Computed values

monoclinic zirconia [P21/c, no. 14], lanthanum–titanium defect pair (La_Zr–Ti_Zr), charge -2, spin 1/2, about C1 symmetry, nucleus: Zr with 7 O at 2.05 to 2.32 Å, 3.55 Å from the atom with the most spin by DD-PBE0 on HSE06 geometries (remark: not checked against measurements) → quadrupole coupling eQVzz/h of ⁹¹Zr -30.9 MHz
HZO (HfZrO4) [Pc, no. 7], strontium–titanium defect pair (Sr_Hf–Ti_Hf), polar orthorhombic phase, Hf and Zr in alternate (001) planes, charge -1, spin 1/2, about C1 symmetry, nucleus: Zr with 7 O at 2.02 to 2.30 Å, 3.97 Å from the atom with the most spin by HSE (remark: this charge is never the stable one) → quadrupole coupling eQVzz/h of ⁹¹Zr 22.5 MHz, field-gradient asymmetry η 0.49, net spin on the atom (in its Voronoi cell) 0.009 electrons, net s spin on the atom (in its PAW sphere) 0.003 electrons, net p spin on the atom (in its PAW sphere) 0.003 electrons, net d spin on the atom (in its PAW sphere) 0.003 electrons